{"formula": "amorphous InGaZnO4 of low density (5.53 g/cm³)", "case": "Zn atom (bonded to 3 O and 1 H; to 4 O without the defect; 1.78 Å from the defect) at an O vacancy holding one H (charge -1; as H on metal; the missing O was bonded to 2 In, 1 Ga and 1 Zn; nearest metals Zn at 1.9 Å, Ga at 2.0 Å, In at 2.6 Å, In at 2.8 Å and Ga at 3.2 Å)", "xc": "LAK on r2SCAN geometries", "remark": "such values missed their lab check; a learned potential made the glass; metals trap two of the electrons, and in HSE06 such forms are almost never as stable as charge +1", "quadrupole coupling C_Q of ⁶⁷Zn [MHz]": -24.3}